Q: What does rev-vdW-DF2 give for HCl on the mixed aluminum/nickel-terminated NiAl (110) surface (remark: this method missed its lab check on binding energies)?
A: The harmonic free energy of adsorption at 10 Pa (200 °C) is 0.70 eV, the harmonic free energy of adsorption at 10 Pa (300 °C) is 0.89 eV and the harmonic free energy of adsorption at 10 Pa (400 °C) is 1.08 eV.

Task: estimate the rev-vdW-DF2 result for adsorbed SiClF₃ on silicon-terminated MoSi₂(101̄1) (hexagonal polymorph) (remark: this method missed its lab check on binding energies).
Answer: harmonic free energy of adsorption at 10 Pa (200 °C) 0.88 eV, harmonic free energy of adsorption at 10 Pa (300 °C) 1.11 eV and harmonic free energy of adsorption at 10 Pa (400 °C) 1.33 eV

Q: What does rev-vdW-DF2 give for cyclo-[CH(SiI₃)CHCHCHCH] on Si-terminated NiSi₂(111) (remark: this method missed its lab check on binding energies)?
A: The harmonic free energy of adsorption at 10 Pa (200 °C) is -0.09 eV, the harmonic free energy of adsorption at 10 Pa (300 °C) is 0.24 eV and the harmonic free energy of adsorption at 10 Pa (400 °C) is 0.56 eV.

Q: What does optB88-vdW//rev-vdW-DF2 give for SiBr₃N(CH₃)₂* on Si-terminated NbSi₂(101̄2) (remark: the same calculation in rev-vdW-DF2 missed its lab check on binding energies)?
A: The harmonic free energy of adsorption at 10 Pa (200 °C) is 0.58 eV, the harmonic free energy of adsorption at 10 Pa (300 °C) is 0.87 eV and the harmonic free energy of adsorption at 10 Pa (400 °C) is 1.15 eV.

Task: estimate the rev-vdW-DF2 result for SiH₃F* on Si-terminated CoSi₂(111) (remark: this method missed its lab check on binding energies).
Answer: harmonic free energy of adsorption at 10 Pa (200 °C) 0.79 eV, harmonic free energy of adsorption at 10 Pa (300 °C) 0.99 eV and harmonic free energy of adsorption at 10 Pa (400 °C) 1.19 eV

Q: What does optB88-vdW//rev-vdW-DF2 give for CH₃CH₂CH₃ on the mixed aluminum/iridium-terminated IrAl (110) surface (remark: the same calculation in rev-vdW-DF2 missed its lab check on binding energies)?
A: The harmonic free energy of adsorption at 10 Pa (200 °C) is 0.66 eV, the harmonic free energy of adsorption at 10 Pa (300 °C) is 0.88 eV and the harmonic free energy of adsorption at 10 Pa (400 °C) is 1.10 eV.

Q: What does optB88-vdW//rev-vdW-DF2 give for AlHCl₂ on the (111) surface of nickel (remark: the same calculation in rev-vdW-DF2 missed its lab check on binding energies; some starts fell apart, so it may be short-lived)?
A: The harmonic free energy of adsorption at 10 Pa (200 °C) is -0.49 eV, the harmonic free energy of adsorption at 10 Pa (300 °C) is -0.24 eV and the harmonic free energy of adsorption at 10 Pa (400 °C) is 0.00 eV.

Q: What does optB88-vdW//rev-vdW-DF2 give for CHCOH on the (0001) surface of cobalt (remark: the same calculation in rev-vdW-DF2 missed its lab check on binding energies)?
A: The harmonic free energy of adsorption at 10 Pa (200 °C) is -1.81 eV, the harmonic free energy of adsorption at 10 Pa (300 °C) is -1.54 eV and the harmonic free energy of adsorption at 10 Pa (400 °C) is -1.26 eV.

Task: estimate the optB88-vdW//rev-vdW-DF2 result for PF₃ on the mixed aluminum/cobalt-terminated CoAl (110) surface (remark: the same calculation in rev-vdW-DF2 missed its lab check on binding energies).
Answer: harmonic free energy of adsorption at 10 Pa (200 °C) -0.61 eV, harmonic free energy of adsorption at 10 Pa (300 °C) -0.36 eV and harmonic free energy of adsorption at 10 Pa (400 °C) -0.11 eV

Task: estimate the optB88-vdW//rev-vdW-DF2 result for Pt(CH3)2(CO)2 adsorbed on Si-terminated PtSi(011) (axes b < a < c) (remark: the same calculation in rev-vdW-DF2 missed its lab check on binding energies).
Answer: harmonic free energy of adsorption at 10 Pa (200 °C) -0.05 eV, harmonic free energy of adsorption at 10 Pa (300 °C) 0.23 eV and harmonic free energy of adsorption at 10 Pa (400 °C) 0.50 eV

Q: What does optB88-vdW//rev-vdW-DF2 give for Al(CH₃)F₂ on the (211) surface of rhodium (remark: the same calculation in rev-vdW-DF2 missed its lab check on binding energies; some starts fell apart, so it may be short-lived)?
A: The harmonic free energy of adsorption at 10 Pa (200 °C) is -0.59 eV, the harmonic free energy of adsorption at 10 Pa (300 °C) is -0.33 eV and the harmonic free energy of adsorption at 10 Pa (400 °C) is -0.08 eV.

Q: What does r2SCAN+rVV10//rev-vdW-DF2 give for C6H6 adsorbed on Mo(110) (remark: the same calculation in rev-vdW-DF2 missed its lab check on binding energies)?
A: The harmonic free energy of adsorption at 10 Pa (200 °C) is -1.62 eV, the harmonic free energy of adsorption at 10 Pa (300 °C) is -1.37 eV and the harmonic free energy of adsorption at 10 Pa (400 °C) is -1.12 eV.

Task: estimate the r2SCAN+rVV10//rev-vdW-DF2 result for the cyclic adsorbate cyclo[CH₂CH₂CH₂CH₂CHCH] on a Pt(111) slab (remark: the same calculation in rev-vdW-DF2 missed its lab check on binding energies).
Answer: harmonic free energy of adsorption at 10 Pa (200 °C) -0.52 eV, harmonic free energy of adsorption at 10 Pa (300 °C) -0.25 eV and harmonic free energy of adsorption at 10 Pa (400 °C) 0.01 eV

Task: estimate the rev-vdW-DF2 result for Al(CH3CH(CH2)CH3)2Br adsorbed on Al-terminated Al3Ti(110) (remark: this method missed its lab check on binding energies; some starts fell apart, so it may be short-lived).
Answer: harmonic free energy of adsorption at 10 Pa (200 °C) 0.08 eV, harmonic free energy of adsorption at 10 Pa (300 °C) 0.38 eV and harmonic free energy of adsorption at 10 Pa (400 °C) 0.68 eV

Task: estimate the rev-vdW-DF2 result for Al(Me-amd)(CH3)2 adsorbed on Ru(0001) (Me-amd: N,N'-dimethylacetamidinate) (remark: this method missed its lab check on binding energies; a bond is so stretched that an adsorbate may be little more than its pieces; some starts fell apart, so it may be short-lived).
Answer: harmonic free energy of adsorption at 10 Pa (200 °C) -0.98 eV, harmonic free energy of adsorption at 10 Pa (300 °C) -0.62 eV and harmonic free energy of adsorption at 10 Pa (400 °C) -0.26 eV

Q: What does rev-vdW-DF2 give for CH₃CN on the (111) surface of iridium (remark: this method missed its lab check on binding energies)?
A: The harmonic free energy of adsorption at 10 Pa (200 °C) is -0.07 eV, the harmonic free energy of adsorption at 10 Pa (300 °C) is 0.19 eV and the harmonic free energy of adsorption at 10 Pa (400 °C) is 0.44 eV.

Task: estimate the optB88-vdW//rev-vdW-DF2 result for SiHF₃ on the mixed cobalt/silicon-terminated CoSi (100) surface (remark: the same calculation in rev-vdW-DF2 missed its lab check on binding energies).
Answer: harmonic free energy of adsorption at 10 Pa (200 °C) 0.05 eV, harmonic free energy of adsorption at 10 Pa (300 °C) 0.29 eV and harmonic free energy of adsorption at 10 Pa (400 °C) 0.53 eV

Q: What does rev-vdW-DF2 give for AlHCl₂/θ-CuAl₂(001) (Al-terminated) (remark: this method missed its lab check on binding energies)?
A: The harmonic free energy of adsorption at 10 Pa (200 °C) is -0.44 eV, the harmonic free energy of adsorption at 10 Pa (300 °C) is -0.18 eV and the harmonic free energy of adsorption at 10 Pa (400 °C) is 0.07 eV.

Q: What does rev-vdW-DF2 give for WF5 adsorbed on W(110) (remark: this method missed its lab check on binding energies)?
A: The harmonic free energy of adsorption at 10 Pa (200 °C) is -2.35 eV, the harmonic free energy of adsorption at 10 Pa (300 °C) is -2.04 eV and the harmonic free energy of adsorption at 10 Pa (400 °C) is -1.74 eV.

Task: estimate the optB88-vdW//rev-vdW-DF2 result for HMe-amd adsorbed on Al/Rh-terminated RhAl(110) (HMe-amd: N,N'-dimethylacetamidine) (remark: the same calculation in rev-vdW-DF2 missed its lab check on binding energies).
Answer: harmonic free energy of adsorption at 10 Pa (200 °C) 0.14 eV, harmonic free energy of adsorption at 10 Pa (300 °C) 0.46 eV and harmonic free energy of adsorption at 10 Pa (400 °C) 0.78 eV

Task: estimate the r2SCAN+rVV10//rev-vdW-DF2 result for WOF3 adsorbed on Si-terminated tetragonal WSi2(112) (remark: the same calculation in rev-vdW-DF2 missed its lab check on binding energies; some starts fell apart, so it may be short-lived).
Answer: harmonic free energy of adsorption at 10 Pa (200 °C) -2.14 eV, harmonic free energy of adsorption at 10 Pa (300 °C) -1.84 eV and harmonic free energy of adsorption at 10 Pa (400 °C) -1.54 eV

Q: What does RPBE//rev-vdW-DF2 give for CH3 adsorbed on Al-terminated Al3Ta(110) (remark: the same calculation in rev-vdW-DF2 missed its lab check on binding energies)?
A: The harmonic free energy of adsorption at 10 Pa (200 °C) is -0.65 eV, the harmonic free energy of adsorption at 10 Pa (300 °C) is -0.44 eV and the harmonic free energy of adsorption at 10 Pa (400 °C) is -0.22 eV.

Q: What does rev-vdW-DF2 give for HF adsorbed on Si/Ti-terminated Ti5Si3(0001) (remark: this method missed its lab check on binding energies; the program warned about an electronic state)?
A: The harmonic free energy of adsorption at 10 Pa (200 °C) is 0.45 eV, the harmonic free energy of adsorption at 10 Pa (300 °C) is 0.66 eV and the harmonic free energy of adsorption at 10 Pa (400 °C) is 0.87 eV.

Task: estimate the optB88-vdW//rev-vdW-DF2 result for Hacac adsorbed on Si-terminated MnP-type RhSi(011) (axes b < a < c) (Hacac: acetylacetone (enol)) (remark: the same calculation in rev-vdW-DF2 missed its lab check on binding energies).
Answer: harmonic free energy of adsorption at 10 Pa (200 °C) -0.13 eV, harmonic free energy of adsorption at 10 Pa (300 °C) 0.16 eV and harmonic free energy of adsorption at 10 Pa (400 °C) 0.45 eV